{"compound": "Rh monomer on Ni(100)", "method": "RPBE", "distance to the nearest Ni atom (at the easiest hop's saddle) [Å]": 2.29, "height above the clean surface's outermost atom (at the easiest hop's saddle) [Å]": 1.78, "Bader charge (at the easiest hop's saddle) [e]": -0.12, "magnitude of its Hirshfeld spin moment (at the easiest hop's saddle) [μB]": 1.28}
{"compound": "isolated Fe adatom on the bare NiAl(110) surface", "method": "r2SCAN+rVV10", "distance to the nearest Ni atom (at its lowest site) [Å]": 2.30, "height above the clean surface's outermost atom (at its lowest site) [Å]": 1.54, "Bader charge (at its lowest site) [e]": -0.09, "magnitude of its Hirshfeld spin moment (at its lowest site) [μB]": 3.23}